Relaxed structures from a DFT study of interstitial H near the interface of Al2O3 on Al0.25Ga0.75N(0001)

They can include metastable forms and reference structures, such as a clean host or a free molecule. Learned potentials proposed many of the starting structures, and made any amorphous part.

A periodic cell (Al142Ga112H9N150O158, charge -1), relaxed in HSE06:
571
Lattice="11.037 11.47 0 -11.92 11.47 0 -0.3357 -0.4538 23.5157" pbc="T T T"
N -8.432 12.35 0.021
N 3.04 12.352 0.013
N 5.126 14.646 0.048
N 2.527 3.991 0.121
N -0.533 4.792 0.099
N -3.643 5.491 0.073
N 0.799 10.091 0.061
N -6.346 14.646 0.051
N 2.083 15.467 0.122
N -0.973 16.263 0.123
N -4.079 16.962 0.078
N 0.355 21.558 0.069
N 0.351 1.678 0.205
N 4.708 6.287 0.197
N -4.561 8.593 0.186
N 6.914 8.59 0.192
N 3.939 9.328 0.244
N -0.089 13.152 0.204
N -3.198 13.866 0.16
N 8.276 13.864 0.159
N 4.264 17.759 0.208
N 1.731 7.078 0.274
N -1.44 7.84 0.314
N -7.534 9.327 0.257
N -2.369 10.92 0.325
N 9.107 10.916 0.337
N -5.389 11.632 0.322
N 6.087 11.631 0.322
N 1.289 18.551 0.288
N -1.885 19.311 0.336
Ga -1.007 3.008 0.745
Al -6.752 12.927 0.731
Al 4.722 12.925 0.725
Ga -9.742 13.645 0.725
Ga 1.738 13.646 0.723
Ga -4.576 15.186 0.69
Ga 6.9 15.185 0.686
Ga 1.214 5.25 0.791
Ga -1.908 5.997 0.795
Ga -4.944 6.763 0.779
Al 3.483 7.571 0.836
Ga 0.352 8.351 0.842
Ga -8.916 10.621 0.761
Ga 2.56 10.621 0.753
Ga -0.525 11.336 0.803
Ga -1.447 14.474 0.756
Ga -7.606 15.934 0.763
Ga 3.873 15.933 0.768
Ga 0.777 16.723 0.807
Ga -2.354 17.468 0.814
Ga -5.39 18.23 0.779
Al 3.042 19.043 0.85
Ga -0.97 22.808 0.81
Ga -2.811 9.088 0.889
Ga 8.658 9.09 0.905
Al -5.817 9.834 0.861
Al 5.654 9.833 0.856
Al -3.64 12.185 0.881
Al 7.834 12.187 0.885
Ga -0.092 19.822 0.857
N -0.97 2.972 2.703
N 4.308 4.492 2.726
N -4.962 6.801 2.736
N 6.514 6.799 2.738
N 3.392 7.562 2.728
N -5.825 9.893 2.749
N 5.651 9.892 2.746
N -8.934 10.67 2.724
N 2.545 10.67 2.719
N -0.536 11.373 2.748
N -6.757 12.865 2.677
N 4.722 12.865 2.673
N -9.774 13.64 2.703
N 1.706 13.641 2.701
N -1.411 14.442 2.709
N -4.53 15.197 2.692
N 6.949 15.197 2.689
N 3.868 15.963 2.729
N 2.951 19.033 2.738
N 1.232 5.303 2.75
N -1.872 6.014 2.756
N 0.387 8.309 2.787
N -2.759 9.091 2.809
N 8.716 9.091 2.822
N 10.941 11.373 2.755
N -3.685 12.154 2.76
N 7.792 12.154 2.764
N 0.792 16.775 2.761
N -2.315 17.485 2.769
N -0.055 19.78 2.799
Ga 2.541 3.979 3.341
Ga -7.616 9.369 3.348
Ga 3.86 9.367 3.343
Al -5.425 11.655 3.338
Al 6.053 11.654 3.337
Al -8.485 12.404 3.339
Al 2.995 12.402 3.334
Ga -6.291 14.667 3.32
Ga 5.191 14.665 3.318
Ga 2.103 15.448 3.344
Ga 0.358 1.702 3.355
Ga -0.535 4.749 3.374
Ga -3.651 5.505 3.352
Ga 4.744 6.284 3.35
Al 1.675 7.045 3.366
Ga -1.415 7.806 3.375
Ga -4.53 8.581 3.401
Ga 6.943 8.58 3.405
Ga 0.803 10.116 3.391
Ga -2.321 10.889 3.387
Ga 9.156 10.892 3.394
Ga -0.082 13.169 3.352
Ga -3.193 13.947 3.352
Ga 8.288 13.948 3.352
Ga -0.976 16.219 3.381
Ga -4.097 16.974 3.358
Ga 4.307 17.756 3.352
Al 1.235 18.517 3.376
Ga -1.858 19.278 3.385
Ga 0.361 21.589 3.4
N -5.404 11.655 5.24
N 6.076 11.652 5.24
N 0.309 1.728 5.315
N -2.698 2.481 5.314
N 2.539 3.982 5.295
N -0.554 4.711 5.336
N -3.669 5.549 5.308
N -6.686 6.32 5.31
N 4.789 6.318 5.309
N 1.661 7.04 5.267
N -1.447 7.841 5.327
N -7.643 9.393 5.3
N 3.836 9.391 5.295
N -10.657 10.133 5.346
N 0.822 10.132 5.338
N -2.31 10.844 5.341
N 9.169 10.844 5.348
N -8.522 12.374 5.258
N 2.961 12.372 5.253
N -0.132 13.198 5.31
N -3.143 13.951 5.312
N -6.283 14.69 5.281
N 5.201 14.689 5.279
N 2.1 15.452 5.297
N -0.996 16.182 5.341
N -4.114 17.018 5.313
N 1.221 18.511 5.275
N -1.888 19.313 5.336
N -4.493 8.567 5.352
N 6.983 8.566 5.358
Al -0.977 2.965 5.949
Ga -4.064 3.739 5.916
Ga 4.311 4.511 5.895
Ga 1.219 5.26 5.948
Ga -1.875 6.03 5.92
Al -4.948 6.811 5.907
Al 6.523 6.809 5.91
Ga -8.051 7.588 5.915
Ga 3.424 7.587 5.913
Ga 0.344 8.332 5.931
Al -2.746 9.09 5.925
Al 8.73 9.091 5.93
Ga -5.849 9.874 5.912
Ga 5.626 9.873 5.914
Al -8.931 10.639 5.926
Al 2.549 10.636 5.92
Ga -3.639 12.155 5.921
Ga 7.84 12.157 5.926
Ga -6.751 12.905 5.902
Ga 4.732 12.904 5.899
Ga 1.653 13.668 5.94
Al -1.421 14.434 5.942
Ga -4.512 15.207 5.916
Ga 3.877 15.982 5.889
Ga 0.779 16.729 5.948
Ga -2.32 17.5 5.92
Ga -0.097 19.803 5.937
Ga -0.093 -0.073 5.964
Ga 2.092 2.202 5.951
Ga -0.534 11.394 5.956
N 4.261 4.505 7.838
N -4.941 6.817 7.795
N 6.529 6.813 7.798
N -2.727 9.108 7.82
N 8.752 9.107 7.826
N -8.913 10.62 7.827
N 2.569 10.617 7.821
N 3.831 15.976 7.831
N -0.058 -0.04 7.922
N 2.055 2.244 7.931
N -0.978 2.916 7.861
N -4.038 3.71 7.869
N 1.25 5.24 7.919
N -1.857 6.018 7.861
N -8.045 7.632 7.868
N 3.431 7.632 7.865
N 0.346 8.327 7.878
N -5.894 9.886 7.86
N 5.583 9.885 7.863
N -0.5 11.432 7.913
N -3.639 12.186 7.88
N 7.842 12.185 7.887
N -6.766 12.925 7.854
N 4.72 12.925 7.851
N 1.619 13.71 7.917
N -1.425 14.387 7.852
N -4.489 15.177 7.869
N 0.81 16.706 7.924
N -2.305 17.49 7.861
N -0.093 19.793 7.885
Ga -6.714 6.31 8.413
Ga 4.751 6.308 8.42
Ga -4.515 8.629 8.439
Ga 6.959 8.625 8.435
Ga -6.301 14.715 8.443
Ga 5.19 14.715 8.438
Al -2.726 2.461 8.463
Al 2.561 3.991 8.499
Ga -0.563 4.731 8.517
Ga -3.632 5.533 8.47
Ga 1.677 7.064 8.508
Ga -1.422 7.802 8.502
Al -7.622 9.39 8.467
Al 3.854 9.385 8.472
Ga -10.671 10.104 8.535
Ga 0.81 10.105 8.528
Ga -2.286 10.895 8.491
Ga 9.194 10.895 8.5
Ga -5.423 11.673 8.501
Ga 6.058 11.67 8.505
Ga -8.531 12.407 8.519
Ga 2.956 12.402 8.505
Al -0.111 13.175 8.531
Al -3.174 13.929 8.456
Al 2.134 15.452 8.476
Ga -1.013 16.198 8.501
Ga -4.082 16.999 8.465
Ga 1.24 18.532 8.507
Ga -1.863 19.271 8.502
Al 0.329 1.702 8.553
N -2.695 2.483 10.346
N -6.698 6.295 10.332
N 4.765 6.289 10.341
N -3.144 13.954 10.339
N 2.636 4.015 10.414
N -3.66 5.548 10.417
N -1.42 7.771 10.443
N -4.537 8.715 10.372
N 6.94 8.704 10.368
N -7.624 9.429 10.363
N 3.853 9.422 10.372
N -2.264 10.898 10.435
N 9.216 10.89 10.446
N -6.324 14.752 10.379
N 5.17 14.752 10.372
N 2.217 15.467 10.387
N -4.109 17.013 10.413
N -1.857 19.237 10.448
N 0.302 1.692 10.505
N -0.591 4.713 10.483
N 1.693 7.058 10.467
N -10.629 10.052 10.498
N 0.853 10.069 10.488
N -5.462 11.691 10.462
N 6.019 11.683 10.471
N -8.565 12.383 10.489
N 2.931 12.38 10.473
N -0.134 13.182 10.476
N -1.042 16.184 10.471
N 1.258 18.509 10.48
Ga -4.066 3.73 10.92
Ga -4.521 15.194 10.919
Ga 0.795 16.681 10.892
Al 4.376 4.574 11.001
Ga 1.23 5.252 10.963
Ga -4.961 6.881 10.968
Ga 6.502 6.872 10.953
Ga -7.974 7.611 10.97
Ga 3.486 7.603 10.992
Ga -2.724 9.12 11.005
Ga 8.748 9.113 10.996
Al -5.883 9.922 10.987
Al 5.595 9.909 10.988
Ga -6.805 12.995 11.035
Ga 4.684 13 11.031
Al -1.463 14.42 11.038
Al 3.952 16.047 10.981
Ga 2.074 2.265 11.093
Al -1.013 2.953 11.06
Ga 0.338 8.276 11.137
Al -8.929 10.615 11.109
Al 2.555 10.621 11.109
Ga -0.496 11.322 11.148
Ga -3.638 12.17 11.05
Ga 7.845 12.17 11.053
Ga 1.647 13.717 11.057
Ga -0.1 19.733 11.141
Ga -1.927 6.019 11.184
Ga -11.978 11.295 11.185
Ga -2.383 17.489 11.168
H -3.594 12.196 12.589
H 7.889 12.195 12.592
O 6.605 7.342 12.715
O -4.837 7.368 12.729
O -6.144 9.922 12.726
O 5.34 9.873 12.729
O -4.588 14.834 12.749
O 4.311 16.253 12.742
O 0.711 16.462 12.72
O 1.106 5.168 12.784
O -7.577 7.491 12.767
O 3.857 7.45 12.797
O -2.377 8.988 12.825
O 4.303 13.529 12.844
O 6.9 14.846 12.753
O -7.183 16.219 12.764
O -2.848 20.422 12.815
O -1.072 3.024 12.878
O -8.894 10.784 12.904
O 2.62 10.835 12.903
O -7.194 13.487 12.855
O -1.516 14.461 12.863
O 1.872 2.535 13
O -2.452 6.101 13.01
O 0.227 7.978 13.014
O -0.224 10.841 12.955
O 1.442 13.908 12.982
O -2.917 17.581 13.003
O -0.206 19.341 13.039
O -0.681 22.187 12.986
Al -3.267 7.658 13.574
Al -6.231 14.842 13.638
Al 5.262 14.879 13.627
Al -3.763 19.115 13.552
Al -2.711 2.848 13.744
Al 0.487 3.72 13.719
Al -6.128 8.307 13.696
Al 5.319 8.255 13.7
Al -3.165 14.322 13.749
Al 0.071 15.03 13.671
Al 3.979 6.005 13.834
Al -7.317 10.745 13.832
Al 4.179 10.695 13.824
Al 3.565 17.522 13.795
Al 0.397 17.844 13.784
Al -0.819 9.314 13.886
Al -1.344 20.653 13.942
Al 0.806 6.554 14.003
Al -8.618 13.655 13.993
Al 2.898 13.678 13.98
Al -10.34 11.135 14.194
Al 1.155 11.285 14.178
O 8.245 12.741 14.613
O -3.223 12.751 14.618
O -0.809 16.84 14.599
O 1.976 17.653 14.639
O -0.364 5.306 14.658
O 2.45 6.038 14.729
Al -2.16 5.679 14.824
O 6.974 8.548 14.75
O -4.511 8.575 14.759
O -6.365 11.866 14.819
O 5.086 11.854 14.803
O 3.711 15.049 14.84
Al -2.587 17.175 14.791
O -6.364 6.794 14.908
O 5.135 6.763 14.901
O -7.232 9.314 14.86
O 4.236 9.279 14.871
O -7.742 14.979 14.867
O -2.002 7.546 15.013
O -8.815 12.155 14.981
O 2.636 12.236 15.005
O -0.032 12.379 15.014
O -2.323 19.068 14.985
O 0.437 0.76 15.078
O -2.483 3.933 15.064
O 0.756 9.819 15.091
O -1.968 10.204 15.097
O 9.475 10.179 15.102
O -5.207 14.374 15.085
O 6.228 14.366 15.088
O -2.883 15.424 15.052
O 0.307 21.094 15.12
Al -1.747 11.933 15.259
Al 9.718 11.898 15.254
O 0.828 3.31 15.428
H 0.6 7.506 15.415
Al -4.86 12.545 15.434
Al 6.593 12.543 15.421
O 0.432 14.869 15.407
O -4.384 17.315 15.541
O -3.987 5.818 15.583
Al -3.433 9.527 15.829
Al 8.009 9.53 15.833
Al -4.962 7.243 16.011
Al 6.515 7.229 16.009
Al -3.993 4.11 16.206
Al -4.405 15.602 16.188
Al 4.061 12.216 16.346
Al -0.551 16.23 16.33
Al -0.135 4.67 16.383
O -4.168 11.005 16.397
O 7.269 10.998 16.389
Al -7.392 12.215 16.354
Al 1.924 17.823 16.412
Al 2.309 6.265 16.479
Al -7.442 9.026 16.547
Al 0.115 13.429 16.546
Al 0.534 1.885 16.563
Al 0.94 8.915 16.583
Al 4.011 8.995 16.566
Al -7.544 15.31 16.61
Al 3.91 15.334 16.59
O -8.954 8.1 16.727
O -1.187 1.224 16.792
O -1.726 5.652 16.823
O 2.543 8.015 16.775
O -1.597 12.754 16.789
O -2.164 17.164 16.83
Al 0.548 20.561 16.774
Al -1.888 7.429 16.925
O 0.305 17.636 16.861
Al -2.272 18.942 16.904
O -3.522 8.183 17.006
O -5.749 12.785 17.035
O 5.707 12.783 17.024
O -3.927 19.64 16.98
O -8.088 13.712 17.149
O 3.387 13.739 17.131
O 0.814 5.851 17.176
O -6.18 7.934 17.224
O 5.321 7.934 17.227
O -5.963 15.868 17.246
O 3.332 5.087 17.339
O -0.715 8.731 17.266
O 3.953 10.646 17.286
O -7.518 10.652 17.299
O 5.48 15.857 17.256
O 2.824 16.587 17.292
O -1.114 20.242 17.305
O -0.256 3.327 17.578
O -0.641 14.893 17.552
O -2.996 3.667 17.685
O -3.415 15.172 17.671
Al -4.734 11.734 17.921
Al 6.719 11.734 17.915
Al -1.873 2.344 17.965
O -10.416 12.768 18.003
O 1.085 12.808 17.975
Al -2.303 13.852 17.955
O 1.521 9.748 18.28
O -9.915 9.786 18.365
Al -2.398 5.208 18.575
Al -2.836 16.713 18.563
O 8.034 12.54 18.66
O -3.425 12.566 18.652
Al -8.645 13.691 18.825
Al 2.803 13.692 18.796
O -1.773 7.031 18.854
Al -6.417 7.573 18.944
Al 5.057 7.576 18.947
Al -1.154 9.25 18.919
O -2.191 18.59 18.874
Al 1.1 11.346 19.02
Al -1.647 20.654 18.984
O -5.558 10.68 19.077
O 5.9 10.692 19.081
O -0.624 10.952 19.14
Al -10.404 11.364 19.107
Al -6.03 16.014 19.064
Al 5.438 15.997 19.067
O 2.102 3.56 19.233
Al 2.917 5.206 19.241
O -2.768 10.007 19.222
O 8.679 9.996 19.231
Al -7.382 10.559 19.213
Al 4.085 10.561 19.199
O 1.658 15.06 19.218
Al 2.481 16.686 19.246
O -1.078 22.365 19.206
Al 0.273 3.314 19.345
O 4.656 5.915 19.344
O -7.738 8.724 19.276
O 3.74 8.736 19.264
Al -0.167 14.837 19.338
O 4.201 17.381 19.312
O 1.713 6.567 19.432
O 2.948 11.976 19.443
O 1.238 18.027 19.364
O -0.938 2.019 19.51
O -0.844 4.784 19.54
Al 1.925 8.373 19.482
O -8.517 11.979 19.476
O -1.368 13.542 19.485
O 4.329 14.65 19.543
O -7.124 14.652 19.54
O -1.277 16.315 19.503
Al 1.502 19.83 19.534
O -3.961 5.091 19.589
Al 9.392 11.828 19.578
Al -2.065 11.866 19.567
O -4.386 16.584 19.584
Al -0.172 6.54 19.653
Al -4.347 9.575 19.708
Al 7.099 9.595 19.732
Al -0.627 18.041 19.706
O -4.99 7.996 19.81
O 6.482 8.007 19.817
O 0.09 8.415 19.924
O -0.324 19.89 19.972
O -10.332 11.11 21.024
O 1.132 11.111 20.989
O 0.542 3.483 21.232
O 3.048 5.005 21.181
O -7.488 10.52 21.196
O 3.976 10.532 21.186
O -5.21 13.459 21.237
O 6.255 13.457 21.236
O 0.098 14.997 21.223
O 2.594 16.501 21.18
O 2.029 8.599 21.323
O -2.626 11.993 21.293
O 8.826 11.977 21.302
O -0.661 6.279 21.44
O -9.432 8.579 21.354
O -8.509 13.653 21.434
O 2.945 13.655 21.427
Al -6.698 14.317 21.421
Al 4.766 14.311 21.416
O -6.125 16.137 21.432
O 5.337 16.136 21.431
O -2.562 3.75 21.486
Al -3.9 5.031 21.516
O -4.236 9.658 21.484
O 7.219 9.665 21.504
Al -8.734 11.831 21.547
Al 2.719 11.83 21.533
O -2.991 15.229 21.486
Al -4.334 16.508 21.52
O -1.117 17.751 21.468
O -3.466 6.83 21.609
O -6.66 7.548 21.605
O 4.809 7.555 21.606
O -1.449 9.194 21.636
Al 0.466 9.514 21.612
O -3.914 18.306 21.616
O -1.908 20.656 21.636
Al 0.028 20.979 21.632
Al 2.235 3.532 21.747
Al -0.893 4.453 21.672
Al -1.335 15.929 21.72
Al 4.462 5.804 21.835
Al -4.856 7.982 21.753
Al 6.608 7.984 21.76
Al -3.593 13.5 21.779
Al 7.875 13.495 21.775
Al 1.791 15.016 21.75
Al -7.809 8.914 21.904
Al 3.65 8.92 21.884
Al 4.018 17.273 21.854
Al -1.845 7.448 21.994
Al -2.73 10.384 22.018
Al 8.732 10.379 22.034
Al -2.304 18.922 22.025
H 0.012 1.206 22.701
H -0.432 12.678 22.701
H 1.361 6.648 22.77
H -5.698 11.16 22.814
H 5.779 11.16 22.813
H 0.924 18.122 22.785
